Calculated properties

1. (001)-oriented Bi1 Ni1 Sr2 surface in Pnma: GGA-PBEsol work function 2.44 eV